| crystal | symmetry | case | theory | remark | result |
|---|---|---|---|---|---|
| Sc3CoZn2 | P4/mmm | - | HISS | - | average DOS within approximately ±0.2 eV of the Fermi level 0.380 states/eV per atom; spin polarization near EF 16.02 %; largest atomic spin magnetic moment 1.620 Bohr magnetons |
| orthorhombic Lu2Te3(0 0 1) | No. 70 | 12.6 Å film | HSE06 | - | conduction band minimum below the vacuum level 3.64 eV |
| Zr8C4N | R-3m | - | HSE06 | - | volume 15.6 Å³/atom |
| tetragonal Ag2HgGeSe4(1 0 0) | No. 121 | 5.9 Å film | HSE06 | - | conduction band minimum below the vacuum level 4.32 eV |
| tetragonal Zr3RuLi2 | No. 123 | - | PBEsol+DMFT | - | largest long-lived d-shell local moment in the paramagnetic state 0.113 Bohr magnetons; max. instantaneous d moment 1.483 Bohr magnetons; QP mass enhancement 1.040 |
| triclinic Sn2Si5CGe6 | No. 1 | indium replacing tin (site 1 of 2), 1 in 6 | rSCAN | - | calculated largest gap near EF 0.566 eV; calculated energy gap between occupied and unoccupied states 0.000 eV |
| triclinic MgHgSe2 | No. 1 | antimony replacing mercury (site 1 of 2), 1 in 8 | r2SCAN | - | calculated largest gap near EF 0.922 eV; calculated energy gap between occupied and unoccupied states 0.000 eV |
| triclinic Rb2Al2Se3S | No. 1 | - | PBEsol | - | bulk modulus 16 GPa |
| rhombohedral Na2AgTlF6 | No. 146 | neutral antisite thallium on the silver sublattice, 40-atom cell | HSE06 | - | average outward displacement of the defect's nearest neighbors 0.146 Å; maximum host-atom displacement Δr_max 0.239 Å |
| tetragonal TaCoNi2 | No. 119 | - | EAM (force field) | - | lowest zone-center optical phonon frequency (negative if imaginary) 163.7 cm^-1 |
| LaZnF5 | C2/c | neutral Zn vacancy, 28-atom cell | r²SCAN+rVV10 | - | net spin magnetization integrated over the cell 2 Bohr magnetons; largest atomic spin magnetic moment 0.279 Bohr magnetons |
| orthorhombic Ge5Si2C | No. 35 | neutral carbon vacancy, 32-atom cell | PBEsol | doubtful: a label or description may not fit the structure that was computed | average DOS within approximately ±0.4 eV of the Fermi level 0.223 states/eV per atom |
| Nb4NiInC2 | P-6m2 | (11-20) surface, 6.2 Å film | HSE06 | doubtful: it includes the strain energy of another functional's geometry | surface energy per unit area 2.41 J/m^2 |
| monoclinic HgZn7S8 | No. 8 | neutral hydrogen interstitial, 32-atom cell, from the pure elements | HSE06 | doubtful: it includes the strain energy of another functional's geometry | E_f 2.06 eV |
| CaGa2Sn | Pnma | (100) surface, 10.7 Å film | v2-sregTM | - | electron work function 3.72 eV |
| trigonal Pt2PdTe6(10-10) | No. 162 | 12.1 Å film | SevenNet-0 (machine-learned potential) | - | surface energy per unit area 0.43 J/m^2 |